Calculated properties

a-Ga-Zn-O (cation ratio Ga:Zn = 2:1), H atom (of a hydroxyl; nearest O at 0.966 and 2.19 Å; its O has Ga at 1.88 Å (which has 5 O), Zn at 2.09 Å (5 O)) at interstitial H (charge -1; as a hydroxyl; nearest metals Ga at 2.4 Å, Zn at 2.7 Å, Ga at 2.7 Å, Ga at 3.0 Å and Zn at 3.1 Å) | LAK on r2SCAN geometries (remark: such values missed their lab check, which had only other elements; a learned potential made the glass; metals trap two of the electrons) | ²H quadrupole coupling C_Q (eQV_zz/h) 0.297 MHz | electric field gradient asymmetry parameter 0.03
amorphous 10:1:1 indium-gallium-zinc oxide, H atom (of a hydroxyl; nearest O at 0.990 and 1.79 Å; its O has Zn at 2.00 Å (which has 5 O), In at 2.24 Å (6 O), In at 2.32 Å (6 O)) at interstitial H (charge +1; as a hydroxyl; nearest metals Zn at 2.5 Å, In at 2.8 Å, In at 2.9 Å, In at 3.0 Å and In at 3.0 Å) | HSE06 on r2SCAN geometries (remark: such values missed their lab check, which had only other elements; a learned potential made the glass; the structure isn't a minimum in HSE06; includes a lasting rearrangement of the glass) | ²H quadrupole coupling C_Q (eQV_zz/h) 0.219 MHz | electric field gradient asymmetry parameter 0.04
amorphous Ga-Zn oxide (Ga:Zn = 1:2), H atom (of a hydroxyl; nearest O at 1.037 and 1.50 Å; its O has Ga at 1.88 Å (which has 4 O), Zn at 1.98 Å (4 O)) at interstitial H (charge +1; as a hydroxyl; nearest metals Ga at 2.3 Å, Zn at 2.4 Å, Ga at 2.4 Å, Ga at 2.6 Å and Zn at 2.7 Å) | LAK on r2SCAN geometries (remark: such values missed their lab check, which had only other elements; a learned potential made the glass) | ²H quadrupole coupling C_Q (eQV_zz/h) 0.117 MHz | electric field gradient asymmetry parameter 0.18
amorphous In-Ga-Zn oxide (In:Ga:Zn = 2:1:3), H atom (of a hydroxyl; nearest O at 0.985 and 1.70 Å; its O has Ga at 1.89 Å (which has 5 O), Zn at 1.95 Å (4 O)) at interstitial H (charge -1; as a hydroxyl; nearest metals Zn at 2.4 Å, Zn at 2.5 Å, Ga at 2.5 Å, In at 2.8 Å and Ga at 3.0 Å) | r²SCAN (remark: such values missed their lab check, which had only other elements; a learned potential made the glass; metals trap two of the electrons, and in HSE06 such forms are almost never as stable as charge +1; includes a lasting rearrangement of the glass) | ²H quadrupole coupling C_Q (eQV_zz/h) 0.225 MHz | electric field gradient asymmetry parameter 0.12
a-In-Ga-O (cation ratio In:Ga = 2:1), H atom (of a hydroxyl; nearest O at 0.973 and 2.42 Å; its O has In at 2.21 Å (which has 6 O), In at 2.27 Å (5 O), In at 2.33 Å (5 O)) at interstitial H (charge -1; as a hydroxyl; nearest metals In at 2.6 Å, In at 2.6 Å, In at 2.8 Å, In at 2.9 Å and In at 3.3 Å) | r²SCAN (remark: such values missed their lab check, which had only other elements; a learned potential made the glass; metals trap two of the electrons, and in HSE06 such forms are almost never as stable as charge +1) | ²H quadrupole coupling C_Q (eQV_zz/h) 0.278 MHz | electric field gradient asymmetry parameter 0.03
amorphous 3:1:2 indium-gallium-zinc oxide, H atom (neighbours Zn at 1.84 Å (which has 3 O), Zn at 1.88 Å (3 O), In at 2.08 Å (5 O); nearest O at 2.89 and 3.02 Å) at an O vacancy holding two H (charge +2; as one H on metal and a hydroxyl; the missing O was bonded to 1 In and 2 Zn; nearest metals Zn at 1.9 Å, Zn at 2.0 Å, In at 2.1 Å, In at 3.3 Å and Ga at 3.4 Å) | r²SCAN (remark: such values missed their lab check, which had only other elements; a learned potential made the glass) | ²H quadrupole coupling C_Q (eQV_zz/h) -0.030 MHz | electric field gradient asymmetry parameter 0.46
amorphous 1:4:1 indium-gallium-zinc oxide, H atom (neighbours Ga at 1.67 Å (which has 3 O), Ga at 1.71 Å (4 O); nearest O at 2.59 and 2.73 Å) at an O vacancy holding one H (charge +1; as H on metal; the missing O was bonded to 3 Ga; nearest metals Ga at 1.7 Å, Ga at 1.9 Å, Ga at 2.4 Å, Ga at 3.6 Å and Ga at 3.8 Å) | LAK on r2SCAN geometries (remark: such values missed their lab check, which had only other elements; a learned potential made the glass) | ²H quadrupole coupling C_Q (eQV_zz/h) 0.082 MHz | electric field gradient asymmetry parameter 0.23
a-In-Ga-O (cation ratio In:Ga = 1:5), H atom (of a hydroxyl; nearest O at 0.987 and 1.87 Å; its O has Ga at 2.03 Å (which has 3 O), Ga at 2.05 Å (5 O), Ga at 2.18 Å (5 O)) at interstitial H (charge -1; as a hydroxyl; nearest metals Ga at 2.5 Å, Ga at 2.5 Å, Ga at 2.6 Å, Ga at 2.6 Å and Ga at 3.0 Å) | r²SCAN (remark: such values missed their lab check, which had only other elements; a learned potential made the glass; metals trap two of the electrons, and in HSE06 such forms are almost never as stable as charge +1) | ²H quadrupole coupling C_Q (eQV_zz/h) 0.229 MHz | electric field gradient asymmetry parameter 0.02
a-In-Zn-O (cation ratio In:Zn = 1:2), H atom (neighbours Zn at 1.87 Å (which has 3 O), In at 1.92 Å (5 O), Zn at 1.93 Å (4 O); nearest O at 2.52 and 2.63 Å) at interstitial H (charge -1; as H on metal; nearest metals Zn at 1.9 Å, In at 1.9 Å, Zn at 1.9 Å, Zn at 3.2 Å and Zn at 3.2 Å) | LAK on r2SCAN geometries (remark: such values missed their lab check, which had only other elements; a learned potential made the glass; usually not the lowest form at this charge; includes a lasting rearrangement of the glass; the sign means little, as η is near 1) | ²H quadrupole coupling C_Q (eQV_zz/h) 0.033 MHz | electric field gradient asymmetry parameter 0.92
a-Ga-Zn-O (cation ratio Ga:Zn = 1:5), H atom (neighbours Zn at 1.63 Å (which has 3 O), Zn at 1.65 Å (3 O); nearest O at 2.75 and 2.83 Å) at an O vacancy holding one H (charge -1; as H on metal; the missing O was bonded to 4 Zn; nearest metals Zn at 1.9 Å, Zn at 2.0 Å, Zn at 2.1 Å, Zn at 2.2 Å and Zn at 3.4 Å) | LAK on r2SCAN geometries (remark: such values missed their lab check, which had only other elements; a learned potential made the glass; it may ionize in a larger cell; metals trap two of the electrons, and in HSE06 such forms are almost never as stable as charge +1) | ²H quadrupole coupling C_Q (eQV_zz/h) 0.083 MHz | electric field gradient asymmetry parameter 0.25
amorphous In-Ga-Zn oxide (In:Ga:Zn = 1:2:1), H atom (of a hydroxyl; nearest O at 1.000 and 1.65 Å; its O has Ga at 1.88 Å (which has 4 O), In at 2.21 Å (6 O)) at interstitial H (charge +1; as a hydroxyl; nearest metals Ga at 2.3 Å, In at 2.6 Å, Ga at 2.8 Å, Ga at 2.8 Å and Ga at 2.9 Å) | r²SCAN (remark: such values missed their lab check, which had only other elements; a learned potential made the glass) | ²H quadrupole coupling C_Q (eQV_zz/h) 0.195 MHz | electric field gradient asymmetry parameter 0.09
amorphous 3:1:1 indium-gallium-zinc oxide, H atom (neighbours In at 1.81 Å (which has 4 O), In at 1.86 Å (4 O); nearest O at 2.15 and 2.73 Å) at interstitial H (charge -1; as H on metal; nearest metals In at 1.8 Å, In at 1.9 Å, In at 3.1 Å, In at 3.3 Å and Ga at 3.4 Å) | HSE06 on r2SCAN geometries (remark: such values missed their lab check, which had only other elements; a learned potential made the glass; usually not the lowest form at this charge) | ²H quadrupole coupling C_Q (eQV_zz/h) 0.064 MHz | electric field gradient asymmetry parameter 0.32
a-InGaZnO₄, H atom (neighbours In at 1.71 Å (which has 5 O); nearest O at 2.49 and 2.53 Å) at an O vacancy holding one H (charge -1; as H on metal; the missing O was bonded to 1 In and 2 Ga; nearest metals Ga at 1.7 Å, Ga at 1.8 Å, In at 2.4 Å, Zn at 2.8 Å and Zn at 3.2 Å) | HSE06 on r2SCAN geometries (remark: such values missed their lab check, which had only other elements; a learned potential made the glass; metals trap two of the electrons, and in HSE06 such forms are almost never as stable as charge +1) | ²H quadrupole coupling C_Q (eQV_zz/h) 0.062 MHz | electric field gradient asymmetry parameter 0.14
a-Ga₂O₃, H atom (neighbours Ga at 1.54 Å (which has 3 O); nearest O at 2.45 and 2.63 Å) at an O vacancy holding one H (charge -1; as H on metal; the missing O was bonded to 3 Ga; nearest metals Ga at 1.7 Å, Ga at 1.9 Å, Ga at 2.1 Å, Ga at 3.1 Å and Ga at 3.3 Å) | r²SCAN (remark: such values missed their lab check, which had only other elements; a learned potential made the glass; metals trap two of the electrons; includes a lasting rearrangement of the glass) | ²H quadrupole coupling C_Q (eQV_zz/h) 0.082 MHz | electric field gradient asymmetry parameter 0.10
amorphous 3:2:1 indium-gallium-zinc oxide, H atom (neighbours Ga at 1.68 Å (which has 3 O), Ga at 1.79 Å (3 O); nearest O at 2.64 and 2.69 Å) at an O vacancy holding one H (charge +1; as H on metal; the missing O was bonded to 2 In and 2 Ga; nearest metals Ga at 1.8 Å, Ga at 2.1 Å, In at 2.5 Å, In at 2.6 Å and In at 3.6 Å) | HSE06 on r2SCAN geometries (remark: such values missed their lab check, which had only other elements; a learned potential made the glass) | ²H quadrupole coupling C_Q (eQV_zz/h) 0.053 MHz | electric field gradient asymmetry parameter 0.69